WMo₃Te₈ (tungsten molybdenum telluride) (space group No. 25) | GGA-PBEsol (remark: doubtful) | conduction-band effective mass: 0.49 m0
NaLaScNbO₆ (space group No. 12), +3% strain along the [100] axis, no transverse cell relaxation | GGA-PBEsol (remark: doubtful) | conduction-band effective mass: 0.84 m0
LiLa₂FeO₆ (lithium lanthanum iron oxide) (space group No. 148), under biaxial strain of +2.4% in the (0001) plane | r²SCAN | conduction-band effective mass: 1.61 m0
Ge₂OF₅ (space group No. 12) | LDA | conduction-band effective mass: 0.60 m0
NbVO₅ (niobium vanadium oxide) (space group No. 8), -3.6% equibiaxial strain in (001), other strain components zero | r²SCAN | conduction-band effective mass: 1.66 m0
GeSi2N4 (space group P21/m) | GFN1-xTB (tight binding) | conduction-band effective mass: 0.98 m0
MgZnO₂ (magnesium zinc oxide) (space group No. 8), +2.4% [010] uniaxial strain | GGA-PBEsol | conduction-band effective mass: 0.26 m0
SrTiO₃ (strontium titanium oxide) (space group No. 194), under biaxial strain of +1.2% in the (0001) plane | GGA-PBEsol | conduction-band effective mass: 0.62 m0; vs experimental value: SrTiO3 (phase not stated): electron mass 5 m_e (1.4e+20 carriers per cm³, 0.3 to 4 K, density-of-states, all ellipsoids, n-type, electronic heat capacity)